Relaxed structures from a DFT study of interstitial Co at the 90° Shockley partial in Ge (Fd-3m)

They can include metastable forms and reference structures, such as a clean host or a free molecule. Learned potentials proposed many of the starting structures, and made any amorphous part.

The defect in the dipole's cell (CoGe576, net moment 1 μB), relaxed in r2SCAN:
577
Lattice="19.6782 -19.7375 0.0104 21.9969 19.7375 -0.0297 0 0 16.0607" pbc="T T T"
Ge 20.507 -16.858 0.014
Ge 22.787 -16.022 0.013
Ge 15.742 -13.559 0.011
Ge 22.694 -13.566 0.009
Ge 18.06 -12.734 0.013
Ge 24.972 -12.704 0.007
Ge 11.009 -10.295 0.015
Ge 18.024 -10.268 0.01
Ge 24.939 -10.265 0.003
Ge 20.345 -9.451 0.008
Ge 20.373 -6.989 0.01
Ge 27.245 -7.022 -0.007
Ge 15.733 -6.159 0.003
Ge 22.696 -6.168 0.006
Ge 29.551 -6.247 0.015
Ge 8.613 -6.144 0.008
Ge 29.555 -3.819 0.026
Ge 15.834 -3.689 0.004
Ge 22.799 -3.707 0.011
Ge 31.824 -2.953 -0.005
Ge 3.83 -2.878 0.019
Ge 18.207 -2.88 0.004
Ge 25.128 -2.887 0.001
Ge 18.524 -0.428 0.012
Ge 1.135 0.414 0.032
Ge 20.859 0.415 -0.003
Ge 35.527 2.836 -0.005
Ge 7.676 2.916 -0.005
Ge 21.155 2.868 0.005
Ge 14.36 3.018 0.016
Ge 30.627 3.569 0.026
Ge 23.502 3.699 0.006
Ge 37.833 3.712 -0.006
Ge 16.663 3.764 0.004
Ge 30.652 6.078 0.012
Ge 16.723 6.2 0.004
Ge 23.613 6.161 0.001
Ge 33.001 6.937 -0.013
Ge 19.028 7.005 -0.002
Ge 25.955 6.971 0.005
Ge 25.984 9.441 -0.002
Ge 19.048 9.453 -0.003
Ge 14.458 10.257 0.019
Ge 21.352 10.28 -0.009
Ge 28.317 10.259 0.008
Ge 14.43 12.69 0.045
Ge 21.316 12.737 -0.014
Ge 28.291 12.738 -0.006
Ge 23.62 13.563 -0.014
Ge 23.524 16.023 -0.016
Ge 18.9 16.834 -0.021
Ge 3.499 -0.415 0.082
Ge 7.953 0.448 0.071
Ge 13.927 0.641 0.276
Ge 32.511 -0.526 0.735
Ge 11.607 0.648 1.305
Ge 34.842 -0.617 1.715
Ge 11.046 3 1.841
Ge 12.199 -6.082 1.943
Ge 12.235 -3.577 1.875
Ge 8.719 7.066 1.937
Ge 17.053 -16.849 2.021
Ge 19.346 -16.013 2.023
Ge 19.239 -13.556 2.018
Ge 26.127 -13.529 1.999
Ge 14.508 -12.793 2.017
Ge 21.541 -12.733 2.015
Ge 14.503 -10.297 2.01
Ge 21.503 -10.276 2.013
Ge 28.378 -10.25 1.981
Ge 16.842 -9.463 2.019
Ge 30.694 -9.499 2.001
Ge 9.84 -9.436 2.025
Ge 23.806 -9.443 2.013
Ge 30.68 -7.081 2.007
Ge 16.874 -6.984 2.023
Ge 23.83 -6.992 2.013
Ge 9.845 -6.926 2.011
Ge 19.219 -6.172 2.019
Ge 26.14 -6.177 2.005
Ge 5.035 -3.689 2.032
Ge 19.324 -3.705 2.025
Ge 26.226 -3.724 2.012
Ge 35.199 -3.017 1.979
Ge 21.671 -2.879 2.016
Ge 28.538 -2.926 2.044
Ge 7.357 -2.827 2.042
Ge 14.679 -2.817 1.989
Ge 28.794 -0.461 1.995
Ge 21.946 -0.423 2.011
Ge 17.494 0.421 2.042
Ge 24.307 0.406 1.976
Ge 39.388 0.426 1.994
Ge 4.268 2.885 2.014
Ge 17.721 2.878 2.015
Ge 24.656 2.857 2.004
Ge 34.175 3.534 1.998
Ge 27.054 3.645 2.001
Ge 20.043 3.704 2.013
Ge 6.512 3.767 1.98
Ge 13.275 3.896 1.997
Ge 27.13 6.127 2.004
Ge 34.163 6.056 1.991
Ge 20.148 6.161 2.006
Ge 13.301 6.302 2.008
Ge 29.494 6.918 2.036
Ge 15.61 7.034 2.012
Ge 22.468 6.992 2.006
Ge 29.51 9.424 2.013
Ge 15.611 9.462 2.018
Ge 22.501 9.455 2.002
Ge 17.904 10.28 2.003
Ge 24.823 10.278 2.002
Ge 17.865 12.725 1.997
Ge 24.796 12.745 1.998
Ge 20.153 13.553 1.995
Ge 27.117 13.579 2.001
Ge 20.054 16.003 1.985
Ge 22.332 16.845 1.99
Ge 22.03 19.309 2.006
Ge 32.944 -6.211 2.056
Ge 32.892 -3.758 2.069
Ge 15.179 -0.386 2.086
Ge 4.674 0.434 2.088
Ge 31.713 2.762 2.112
Ge 7.088 -0.356 2.197
Ge 31.078 0.36 2.485
Ge 11.745 -0.358 3.609
Ge 35.771 0.364 3.835
Ge 11.132 -2.766 3.91
Ge 38.184 -0.436 3.933
Ge 9.89 3.853 3.862
Ge 9.876 6.276 3.92
Ge 20.518 -16.851 4.031
Ge 22.796 -16.01 4.031
Ge 15.731 -13.581 4.02
Ge 22.694 -13.56 4.023
Ge 18.051 -12.75 4.023
Ge 24.981 -12.73 4.017
Ge 11.008 -10.303 4.027
Ge 18.023 -10.284 4.021
Ge 24.94 -10.287 4.015
Ge 20.344 -9.462 4.02
Ge 27.233 -9.469 3.997
Ge 13.336 -9.429 4.009
Ge 20.375 -7 4.021
Ge 27.232 -7.042 4.01
Ge 13.351 -6.924 3.986
Ge 29.541 -6.309 4.01
Ge 22.694 -6.17 4.02
Ge 8.683 -6.056 4.03
Ge 15.713 -6.131 4.028
Ge 29.562 -3.903 4.029
Ge 36.319 -3.767 4.02
Ge 22.795 -3.713 4.02
Ge 15.788 -3.65 4.037
Ge 8.671 -3.534 4.023
Ge 3.802 -2.888 4.029
Ge 18.181 -2.866 4.034
Ge 25.116 -2.89 4.016
Ge 3.483 -0.424 4.038
Ge 25.342 -0.433 4.008
Ge 1.158 0.425 4.014
Ge 20.859 0.416 4.05
Ge 27.659 0.369 3.974
Ge 28.164 2.804 4.046
Ge 35.492 2.833 3.978
Ge 14.296 2.907 3.981
Ge 21.165 2.87 4.019
Ge 7.625 3.015 4.014
Ge 16.61 3.708 4.018
Ge 23.514 3.699 4.011
Ge 37.816 3.688 3.988
Ge 16.702 6.16 4.015
Ge 23.623 6.166 4.01
Ge 33 6.925 4.01
Ge 19.011 6.981 4.011
Ge 25.968 6.98 4.007
Ge 12.164 7.069 4.013
Ge 19.038 9.434 4.005
Ge 12.154 9.487 4.018
Ge 26.003 9.459 4.005
Ge 14.458 10.27 4.017
Ge 21.342 10.267 4.009
Ge 28.342 10.293 4.012
Ge 14.428 12.702 4.031
Ge 21.307 12.725 4.003
Ge 28.339 12.79 4.003
Ge 16.711 13.528 4.009
Ge 23.61 13.551 4.002
Ge 23.506 16.008 3.995
Ge 18.892 16.847 3.984
Ge 18.492 -0.412 4.095
Ge 14.039 0.445 4.066
Ge 30.608 3.576 4.148
Ge 30.646 6.082 4.081
Ge 31.783 -2.982 4.156
Ge 8.055 0.627 4.3
Ge 31.21 -0.648 4.773
Ge 10.364 0.639 5.342
Ge 28.898 -0.651 5.795
Ge 39.354 0.41 5.943
Ge 10.925 2.981 5.87
Ge 17.022 -16.864 6.031
Ge 19.324 -16.029 6.035
Ge 19.226 -13.569 6.034
Ge 26.126 -13.512 6.038
Ge 14.556 -12.741 6.027
Ge 21.531 -12.744 6.032
Ge 14.528 -10.263 6.014
Ge 21.493 -10.287 6.031
Ge 28.386 -10.261 6
Ge 23.796 -9.462 6.023
Ge 30.686 -9.464 6.033
Ge 9.838 -9.444 6.036
Ge 16.861 -9.447 6.026
Ge 16.891 -6.978 6.024
Ge 23.814 -7.014 6.027
Ge 30.679 -7.043 6.039
Ge 9.844 -6.938 6.033
Ge 19.232 -6.168 6.027
Ge 26.119 -6.211 6.019
Ge 12.192 -6.091 6.01
Ge 26.175 -3.776 6.027
Ge 5.017 -3.711 6.025
Ge 19.34 -3.707 6.028
Ge 12.221 -3.588 5.986
Ge 28.477 -3.033 6.015
Ge 21.687 -2.876 6.029
Ge 35.169 -2.922 6.013
Ge 7.318 -2.824 6.019
Ge 34.894 -0.454 5.95
Ge 21.98 -0.424 6.045
Ge 24.313 0.42 6.033
Ge 4.275 2.898 6.027
Ge 17.708 2.871 6.03
Ge 24.635 2.872 6.029
Ge 13.235 3.741 5.998
Ge 20.039 3.696 6.024
Ge 27.009 3.682 6.029
Ge 34.318 3.667 6.025
Ge 6.524 3.791 6.042
Ge 34.233 6.143 6.013
Ge 13.269 6.186 6.004
Ge 20.145 6.158 6.02
Ge 27.112 6.153 6.025
Ge 8.735 7.045 5.956
Ge 15.575 6.993 6.015
Ge 22.47 6.981 6.019
Ge 15.592 9.435 6.018
Ge 22.5 9.444 6.015
Ge 29.498 9.451 6.029
Ge 17.895 10.248 6.01
Ge 24.822 10.263 6.015
Ge 17.866 12.691 6.001
Ge 24.79 12.731 6.008
Ge 20.146 13.555 6.004
Ge 27.108 13.561 6.008
Ge 20.056 16.013 5.995
Ge 22.338 16.85 6
Ge 22.042 19.318 5.98
Ge 32.976 -6.264 6.065
Ge 32.951 -3.841 6.104
Ge 14.633 -2.815 6.07
Ge 6.809 -0.386 6.129
Ge 4.508 0.432 6.067
Ge 17.322 0.427 6.105
Ge 31.995 2.801 6.136
Ge 29.465 6.963 6.053
Ge 14.895 -0.348 6.207
Ge 32.62 0.39 6.448
Ge 10.232 -0.39 7.621
Ge 10.852 -2.803 7.916
Ge 27.929 0.341 7.886
Ge 36.038 0.375 7.928
Ge 9.892 3.839 7.911
Ge 20.51 -16.856 8.043
Ge 22.79 -16.018 8.042
Ge 15.738 -13.565 8.041
Ge 22.698 -13.561 8.039
Ge 18.057 -12.737 8.043
Ge 24.977 -12.695 8.037
Ge 11.009 -10.296 8.045
Ge 18.023 -10.27 8.04
Ge 24.949 -10.253 8.034
Ge 13.346 -9.454 8.024
Ge 20.345 -9.451 8.038
Ge 27.251 -9.436 8.008
Ge 13.378 -6.965 8.001
Ge 20.375 -6.988 8.04
Ge 27.269 -6.997 8.025
Ge 15.732 -6.159 8.033
Ge 22.699 -6.165 8.037
Ge 29.578 -6.199 8.045
Ge 8.612 -6.143 8.038
Ge 36.332 -3.799 7.992
Ge 8.529 -3.667 8.027
Ge 15.834 -3.689 8.035
Ge 22.804 -3.704 8.041
Ge 3.828 -2.879 8.047
Ge 18.206 -2.879 8.036
Ge 25.136 -2.881 8.033
Ge 18.529 -0.427 8.049
Ge 25.511 -0.435 7.978
Ge 38.345 -0.438 7.984
Ge 20.867 0.415 8.038
Ge 28.208 2.808 7.996
Ge 35.529 2.816 8.032
Ge 7.676 2.916 8.025
Ge 21.156 2.868 8.037
Ge 14.36 3.018 8.046
Ge 23.504 3.697 8.039
Ge 37.831 3.706 8.024
Ge 16.662 3.767 8.031
Ge 30.652 6.087 8.043
Ge 16.721 6.203 8.026
Ge 23.612 6.16 8.033
Ge 9.867 6.261 7.964
Ge 33 6.936 8.018
Ge 12.165 7.035 8.006
Ge 19.027 7.007 8.027
Ge 25.955 6.969 8.037
Ge 25.984 9.44 8.029
Ge 12.16 9.456 8.012
Ge 19.047 9.455 8.024
Ge 14.464 10.24 8.032
Ge 21.351 10.281 8.019
Ge 28.314 10.264 8.036
Ge 21.314 12.738 8.013
Ge 28.289 12.741 8.023
Ge 16.723 13.504 8.002
Ge 23.619 13.563 8.015
Ge 23.521 16.023 8.011
Ge 18.901 16.833 8.003
Ge 29.613 -3.754 8.056
Ge 3.5 -0.415 8.109
Ge 1.136 0.415 8.058
Ge 7.954 0.448 8.102
Ge 30.622 3.581 8.067
Ge 14.442 12.666 8.05
Ge 31.925 -2.989 8.151
Ge 13.926 0.641 8.307
Ge 32.485 -0.649 8.714
Ge 11.607 0.648 9.336
Ge 34.792 -0.64 9.76
Ge 12.235 -3.576 9.905
Ge 11.045 2.999 9.871
Ge 17.056 -16.854 10.048
Ge 19.24 -13.557 10.047
Ge 26.126 -13.53 10.029
Ge 14.509 -12.794 10.047
Ge 21.542 -12.732 10.044
Ge 14.504 -10.297 10.04
Ge 21.506 -10.275 10.042
Ge 28.377 -10.254 10.011
Ge 16.843 -9.463 10.049
Ge 30.689 -9.499 10.03
Ge 23.809 -9.44 10.043
Ge 30.682 -7.081 10.037
Ge 23.835 -6.989 10.043
Ge 9.845 -6.924 10.04
Ge 19.221 -6.17 10.049
Ge 26.145 -6.172 10.035
Ge 12.199 -6.081 9.973
Ge 26.238 -3.72 10.041
Ge 35.231 -3.03 10.02
Ge 21.676 -2.876 10.045
Ge 14.679 -2.816 10.019
Ge 28.803 -0.464 10.014
Ge 21.985 -0.422 10.041
Ge 24.367 0.4 10.006
Ge 39.382 0.42 10.009
Ge 4.267 2.884 10.044
Ge 17.72 2.883 10.045
Ge 24.664 2.856 10.035
Ge 34.177 3.53 10.026
Ge 27.059 3.637 10.034
Ge 20.043 3.705 10.044
Ge 6.511 3.766 10.01
Ge 13.274 3.896 10.027
Ge 27.133 6.123 10.035
Ge 34.163 6.054 10.021
Ge 20.147 6.163 10.036
Ge 13.301 6.3 10.038
Ge 15.612 7.028 10.037
Ge 22.467 6.993 10.037
Ge 8.718 7.063 9.966
Ge 29.507 9.434 10.04
Ge 15.615 9.453 10.041
Ge 22.499 9.455 10.032
Ge 17.905 10.278 10.032
Ge 24.821 10.278 10.032
Ge 17.867 12.722 10.026
Ge 24.794 12.745 10.027
Ge 20.154 13.553 10.023
Ge 27.115 13.579 10.031
Ge 20.053 16.004 10.014
Ge 22.331 16.845 10.018
Ge 22.027 19.308 10.027
Ge 19.348 -16.014 10.052
Ge 9.84 -9.432 10.053
Ge 16.876 -6.983 10.053
Ge 32.982 -6.324 10.093
Ge 32.984 -3.915 10.119
Ge 5.033 -3.689 10.062
Ge 19.327 -3.702 10.054
Ge 28.553 -2.922 10.075
Ge 7.355 -2.828 10.072
Ge 15.18 -0.385 10.117
Ge 4.673 0.433 10.117
Ge 17.493 0.426 10.073
Ge 31.714 2.758 10.139
Ge 29.491 6.933 10.061
Ge 7.087 -0.357 10.226
Ge 31.088 0.347 10.433
Ge 11.743 -0.358 11.639
Ge 35.791 0.356 11.844
Ge 11.131 -2.765 11.94
Ge 9.889 3.85 11.892
Ge 9.874 6.272 11.95
Ge 15.734 -13.58 12.049
Ge 24.982 -12.729 12.046
Ge 24.942 -10.284 12.045
Ge 20.346 -9.46 12.049
Ge 27.236 -9.465 12.027
Ge 13.339 -9.423 12.038
Ge 20.377 -6.998 12.049
Ge 27.24 -7.036 12.04
Ge 13.353 -6.92 12.015
Ge 29.549 -6.29 12.041
Ge 22.697 -6.167 12.048
Ge 22.8 -3.709 12.046
Ge 25.123 -2.887 12.043
Ge 38.198 -0.437 11.96
Ge 1.155 0.424 12.039
Ge 27.746 0.367 12.04
Ge 35.5 2.83 12.003
Ge 14.296 2.907 12.012
Ge 21.167 2.87 12.048
Ge 7.623 3.013 12.044
Ge 16.608 3.711 12.049
Ge 23.517 3.697 12.04
Ge 37.821 3.687 12.015
Ge 16.7 6.165 12.048
Ge 23.623 6.164 12.039
Ge 33.005 6.936 12.037
Ge 19.01 6.982 12.042
Ge 25.969 6.978 12.036
Ge 12.162 7.066 12.042
Ge 19.037 9.434 12.037
Ge 12.154 9.483 12.046
Ge 26.003 9.458 12.034
Ge 21.34 10.268 12.04
Ge 28.341 10.294 12.042
Ge 21.306 12.726 12.034
Ge 28.338 12.791 12.034
Ge 16.72 13.518 12.045
Ge 23.608 13.551 12.033
Ge 23.504 16.008 12.025
Ge 18.903 16.846 12.021
Ge 20.518 -16.851 12.06
Ge 22.796 -16.01 12.061
Ge 22.694 -13.559 12.053
Ge 18.054 -12.749 12.052
Ge 11.01 -10.295 12.054
Ge 18.025 -10.282 12.051
Ge 8.683 -6.056 12.06
Ge 15.716 -6.128 12.058
Ge 29.592 -3.878 12.062
Ge 36.335 -3.776 12.061
Ge 15.79 -3.647 12.066
Ge 8.67 -3.534 12.053
Ge 31.866 -3.059 12.127
Ge 3.801 -2.889 12.059
Ge 18.184 -2.862 12.063
Ge 3.48 -0.425 12.066
Ge 18.502 -0.409 12.12
Ge 25.404 -0.433 12.055
Ge 14.037 0.445 12.095
Ge 20.875 0.415 12.073
Ge 28.18 2.815 12.084
Ge 30.647 6.105 12.099
Ge 14.471 10.228 12.056
Ge 14.455 12.644 12.078
Ge 30.607 3.611 12.153
Ge 8.053 0.625 12.33
Ge 31.488 -0.702 12.667
Ge 10.362 0.638 13.373
Ge 28.924 -0.66 13.924
Ge 10.924 2.98 13.901
Ge 28.384 -10.266 14.028
Ge 14.537 -10.248 14.043
Ge 26.111 -6.219 14.047
Ge 12.193 -6.09 14.04
Ge 26.166 -3.785 14.05
Ge 12.222 -3.588 14.015
Ge 28.465 -3.042 14.046
Ge 35.164 -2.933 14.048
Ge 7.318 -2.824 14.049
Ge 34.968 -0.455 13.977
Ge 39.363 0.411 13.972
Ge 13.235 3.741 14.028
Ge 34.345 3.713 14.042
Ge 13.269 6.186 14.035
Ge 34.252 6.177 14.04
Ge 8.733 7.041 13.985
Ge 22.47 6.982 14.048
Ge 22.5 9.444 14.045
Ge 17.896 10.246 14.046
Ge 24.822 10.263 14.044
Ge 17.869 12.688 14.039
Ge 24.79 12.731 14.038
Ge 20.148 13.554 14.039
Ge 27.108 13.56 14.04
Ge 20.06 16.012 14.033
Ge 22.341 16.85 14.034
Ge 22.047 19.317 14.011
Ge 17.023 -16.864 14.061
Ge 19.325 -16.029 14.066
Ge 19.226 -13.569 14.064
Ge 26.124 -13.515 14.068
Ge 14.572 -12.721 14.056
Ge 21.53 -12.746 14.062
Ge 21.49 -10.29 14.06
Ge 23.793 -9.466 14.052
Ge 30.684 -9.47 14.06
Ge 9.839 -9.443 14.066
Ge 16.869 -9.439 14.056
Ge 30.677 -7.052 14.067
Ge 16.895 -6.972 14.053
Ge 23.808 -7.019 14.056
Ge 9.845 -6.937 14.063
Ge 32.987 -6.303 14.091
Ge 19.236 -6.164 14.056
Ge 32.959 -3.893 14.117
Ge 5.016 -3.712 14.056
Ge 19.344 -3.704 14.056
Ge 21.691 -2.875 14.058
Ge 14.633 -2.815 14.099
Ge 21.99 -0.423 14.071
Ge 4.504 0.43 14.097
Ge 17.322 0.428 14.13
Ge 24.326 0.418 14.061
Ge 4.273 2.897 14.058
Ge 17.707 2.873 14.06
Ge 24.638 2.872 14.059
Ge 32.014 2.887 14.117
Ge 20.039 3.696 14.053
Ge 27.011 3.683 14.063
Ge 6.522 3.789 14.072
Ge 20.145 6.158 14.05
Ge 27.114 6.154 14.056
Ge 15.575 6.989 14.057
Ge 29.468 6.963 14.084
Ge 15.594 9.429 14.07
Ge 29.499 9.452 14.059
Ge 6.806 -0.386 14.159
Ge 14.895 -0.347 14.235
Ge 32.763 0.546 14.349
Co 31.016 -0.847 15.039
Ge 10.231 -0.391 15.652
Ge 10.852 -2.803 15.947
Ge 36.082 0.404 15.948
Ge 9.892 3.84 15.942
Ge 27.238 -9.455 16.037
Ge 13.378 -6.965 16.031
Ge 36.327 -3.794 16.027
Ge 25.468 -0.438 16.038
Ge 38.374 -0.434 16.026
Ge 27.871 0.342 15.956
Ge 28.202 2.804 16.031
Ge 9.867 6.262 15.995
Ge 12.166 7.036 16.037
Ge 12.16 9.457 16.043
Ge 16.719 13.507 16.036
Ge 13.347 -9.453 16.054
Ge 8.529 -3.668 16.058
